Crystal, Symmetry, Theory, Excess of the least direct gap over the band gap with spin-orbit coupling in HSE06 [eV]
TlLaSe2, P6_3/mmc, HSE06 with spin-orbit coupling, 0.61
LiBa2NpO6, Fm-3m, HSE06 with spin-orbit coupling, 0.01
SrLu2O4, Cmcm, HSE06 with spin-orbit coupling, 0.12
Cs2CuSb, Cmcm, HSE06 with spin-orbit coupling, 0.13
AlSbTe, C2/m, HSE06 with spin-orbit coupling, 0.03
Cu2PdCl4, P21/c, HSE06 with spin-orbit coupling, 0.25
Sb2Te2Se, P-3m1, HSE06 with spin-orbit coupling, 0.00